{"formula": "α-cristobalite SiO₂ (101) with silanol number α_OH = 4.9 nm⁻² (single silanols)", "case": "adsorbed product of the step O-InMe2* + NH3 → O-InMe(NH2)* + CH4 (earlier: InMe3 binds at O-H and loses Me as CH4), coverage 0.61 per nm²", "xc": "r2SCAN on r2SCAN+rVV10 geometries", "remark": "the product may have lower forms", "change in the vacuum energy level from the adsorbate-free to the adsorbate-covered surface [eV]": -0.56}